First-principles data

Formula, Symmetry, Method, Result
Rb2Pb2O3, R-3m, DD-r2SCANH with spin-orbit coupling, calculated band gap 2.40 eV
PdF2, "Im-3m, no. 229", DFT (r2SCAN), shear modulus 12.4 GPa; Young's modulus 32 GPa
Mg2H(BH4)3, Cc, DD-RSH-CAM, calculated band gap 10.16 eV
Co2P-type MnFeP, -, DFT (r2SCAN), magnetic moment 1.33 μB/atom